DFT results

With r²SCAN+U, we obtain for LiNiNbO4 (P4_322, No. 95) a formation energy from the elements of -2.37 eV/atom. With r²SCAN, we obtain for BiInO4 (P2_1/c, No. 14) a K0 of 152 GPa.